Simulation summary

r2SCAN meta-GGA gives InRuO4 [P2/c] (temperature: 300 K) a lattice thermal conductivity κ_L of 14 W/(m·K), a phonon thermal conductivity of the isotopically pure crystal of 14 W/(m·K), a lattice thermal conductivity κ_L for 100 nm grains of 8.0 W/(m·K), a thermal diffusivity due to phonons of 5.2 mm²/s, a volumetric specific heat at constant volume of 2.69 MJ/(m³ K) and a heat-capacity-weighted mean anharmonic linewidth relative to frequency (%) of 1.1.